First-principles data

At the a calculation of masses (PBEsol's bands fitted to HSE06's, without spin-orbit coupling) level, CaB2C2 (#140) (carriers: electrons) shows a me* (HSE06, lightest direction) of 0.51 m0, a me* (HSE06, heaviest direction) of 0.60 m0, an electron density-of-states effective mass (HSE06) of 1.03 m0, an assured conduction-band density of states effective mass at the HSE06 level of 1.03 m0, an n-type Fermi surface complexity factor Nv*K* from HSE06 of 2.5 and an assured Nv*K* for electrons (HSE06) of 2.5.